Computed values

Formula, Symmetry, Case, Theory, Remark, Result, experimental value
AgAlSi2As4, I-4, "temperature: 300, grain: 50, mass of: Ag, mass: 300.0", "Boltzmann equation in the hybrid HSE06, with Ag's mass set to 300", -, "direction-averaged κL (50 nm grains, 300 K, HSE06 phonon BTE, one element's mass modified) 3.05 W/mK", -
Y4CoGa3W4O24, P1, -, the Bethe-Salpeter equation (on r2SCAN's bands), -, lowest singlet exciton binding energy from the Bethe–Salpeter equation 1.617 eV; energy of the first non-dark singlet exciton relative to the lowest singlet 1452 meV; singlet–triplet energy gap ΔEST 632.4 meV, -
K2Na2ZnAs2, R-3m, -, "a photodiode's simulation (drift-diffusion, with HSE06's gap and AMSET on r2SCAN's bands)", -, photodiode 3 dB bandwidth 1.33 GHz; efficiency-bandwidth product 0.95 GHz; photocurrent density at saturation 261.8 A/cm²; quantum efficiency under 630 nm illumination 71 %, -
MgAuAl, P4/nmm, -, DFT (r2SCAN), -, mean atomic volume 18.4 Å^3/atom, -
Sc2Ti3Ni4CuSn4Sb, Imm2, temperature: 300, DFT (r2SCAN), -, "r2SCAN-BTE phonon thermal conductivity at 300 K, maximised over all directions 10.15 W/mK; κL (avg., isotopically pure, 300 K, r2SCAN-BTE) 9.32 W/mK; four-phonon contribution to the total scattering rate of heat-carrying phonons at 300 K (BTE, r2SCAN) 2.6 %; Λ50 at 300 K (phonon BTE, r2SCAN) 70.8 nm; lattice thermal conductivity along the a axis at 300 K from the Boltzmann transport equation with r2SCAN 10.15 W/mK; lattice thermal conductivity along the b axis at 300 K (BTE, r2SCAN) 7.63 W/mK", -
GaAl3As4, P-43m, -, DFT (r2SCAN), -, formation energy -0.58 eV per atom, -
Ca8Cr3RhV4O24, P-1, -, DFT (r2SCAN), -, mean atomic volume 10.7 Å^3/atom, -
NaLiBaGaAlO2N2, P2/m, -, hybrid DFT (HSE06), -, calculated bandgap energy 3.45 eV, -
Y6SbS6, R-3, (12-32) surface, DFT (r2SCAN), -, surface energy σ 0.57 J/m2, -
PuWO6, R-3, -, "HSE06, on the structure from r2SCAN+U, of the electrons alone, at long wavelengths", -, optical refractive index 2.584, -
Hf5Ge3N, P6_3/mcm, -, "Meep, on r2SCAN", -, WGP ER (λ = 365 nm) 35.0 dB; optical transmission through the wire-grid polarizer (WGP) at 365 nm 64 %, -
Li3Sr2InO4, R3m, gap: G0W0, the Bethe-Salpeter equation (on r2SCAN's bands), -, lowest singlet exciton binding energy from the Bethe–Salpeter equation 0.389 eV; splitting between the lowest singlet exciton and the first bright exciton 0.000 meV; energy of the first non-dark singlet exciton relative to the lowest singlet 0.000 meV; total oscillator strength per unit volume of the lowest-energy bright exciton 4.09 per nm³; oscillator strength of the first bright exciton along its strongest polarization direction 6.1 per nm³; singlet–triplet energy gap ΔEST 191.9 meV, -
ZrTi2B6, P6/mmm, -, DFT (r2SCAN), -, "r2SCAN electron-phonon resistivity at 300 K in the lowest-resistivity direction 6.03 μΩ·cm; resistivity anisotropy ρ_max/ρ_min (r2SCAN) 1.24; r2SCAN electron-phonon resistivity at 77 K in the Ziman approximation 0.22 μΩ·cm; phonon-limited (1/ρ)(dρ/dT) at T = 300 K from r2SCAN 0.525 % per K; τ_Drude (300 K, r2SCAN) 49.1 fs; r2SCAN plasma frequency 3.93 eV", -
Ti3Ru3AsP2, P3, -, r2SCAN+rVV10, -, mean atomic volume 14.0 Å^3/atom, -
Y4InN3, P6_3/mmc, spin-orbit: if heavy, linear response in r2SCAN, -, electron-phonon coupling strength 0.40, -
AlB2-type CaGa2, P6/mmm, -, DFT (r2SCAN), -, mass density 4.35 g/cm³; formation energy with respect to competing phases 22 meV atom⁻¹; total density of states (TDOS) at EF 0.45 per eV per atom, -
Rb4Ga4Ge19, P-43n, (100) surface, DFT (r2SCAN), may be polar, surface energy σ 0.81 J/m2, -
PbTe3, P4/mmm, -, r2SCAN+rVV10, -, incompressibility 49 GPa, -
NaAlO2, Pbca, -, "r2SCAN, of the electrons alone, at long wavelengths", -, n_max − n_min 0.001; optical refractive index 1.590, NaAlO2 (Pna21): refractive index = 1.566 (at 589 nm)
ZnInPTe, R3m, temperature: 300, "Boltzmann equation in PET-MAD, on a structure that the potential relaxed and DFT didn't", -, "MLIP-BTE fraction of phonon thermal conductivity arising from intermode tunneling at 300 K 0.00 %; proportion of heat-carrying phonon scattering due to 4-phonon interactions at 300 K (Peierls-Boltzmann equation, machine-learning force field) 16.0 %; mean free path above which phonons carry half of the heat at 300 K (Boltzmann transport, machine-learned potential) 155.2 nm; 300 K lattice thermal conductivity (LTC) along a from the Peierls–Boltzmann equation using a machine-learned potential 18.50 W/mK; bb component of the lattice thermal conductivity tensor at 300 K (BTE with MLIP force constants) 18.50 W/mK; lattice thermal conductivity κL in the c direction at 300 K from the phonon BTE with a machine learning interatomic potential 13.50 W/mK", -
Sr3Bi2O, Cmcm, -, "Boltzmann transport at a constant relaxation time (r2SCAN's bands fitted to HSE06's, with spin-orbit coupling)", -, "Seebeck coefficient α (no doping, 300 K) 2 μV K⁻¹; n-type conductivity mass at 300 K and a doping level of 10²⁰ cm⁻³ 0.79 m0; thermopower at 300 K for electron doping of 10²⁰ cm⁻³ within the constant scattering time approximation 3 μV K⁻¹; hole m*_cond at p = 10²⁰ cm⁻³ and 300 K 0.81 m0; CRTA Seebeck coefficient α at a p-type carrier density of 10²⁰ cm⁻³ and 300 K 2 μV K⁻¹; complexity factor Nv*K* at a hole doping level of 10²⁰ cm⁻³ and T = 300 K 1.0", -
NaLiTlBi, F-43m, -, r2SCAN+rVV10, -, formation energy -0.38 eV per atom, -
HfVB4, Pbam, -, hybrid DFT (HSE06), -, mean atomic volume 9.1 Å^3/atom, -
SiC3, F-43m, -, DFT (r2SCAN), -, shear modulus G 43 GPa; elastic modulus 118 GPa, -
Fe7Ga5Al19, Pm, -, DFT (r2SCAN), -, electronic dielectric permittivity εel (r2SCAN meta-GGA) 31.62, -
Sc8O7, Fm-3m, spin-orbit: if heavy, r2SCAN with the coupling to phonons, -, "Sommerfeld coefficient γ (r2SCAN, SOC-corrected where applicable) 67.21 mJ/(mol K²)", -
TiGe, Cmcm, -, DFT (r2SCAN), -, magnetic moment per atom 0.00 Bohr magnetons per atom, -
Be7SiN6, R-3m, -, DD-RSH-CAM, -, calculated bandgap energy 6.41 eV, -
Li3Zr2TiRh3Sn2Ge, Imm2, -, r2SCAN+rVV10, -, mass density 7.72 g/cm³; crystal binding energy relative to isolated atoms 4.97 eV per atom, -
Tl2SiTe3, P2_1/c, -, r2SCAN+rVV10, -, mean atomic volume 32.4 Å^3/atom, -
IrTe3(001), P2_1/c, -, r2SCAN+rVV10, -, surface energy σ 0.70 J/m2, -
SnTaS2, P6_3/mmc, -, DFT-PBEsol, -, incompressibility 83 GPa, -